r2SCAN gives a Zn atom (bonded to 4 O at 1.90 to 2.05 Å) in amorphous InGaZnO4 (cooled at 3 K/ps) (defect-free, quenched sample 1) (remark: such values missed their lab check; a learned potential made the glass) a C_Q(⁶⁷Zn) of 27.3 MHz and an asymmetry ηQ of the quadrupole coupling tensor of 0.89.